DFT results

B3LYP run on rhombohedral ZnCdC2O6 (#148) finished: calculated largest E_g near the Fermi energy = 5.572 eV, calculated E_LUMO − E_HOMO = 5.572 eV
HSE06@PBE run on orthorhombic indium monochloride (#63), (001) surface, d_slab = 11.2 Å finished: CBM depth below vacuum = 3.11 eV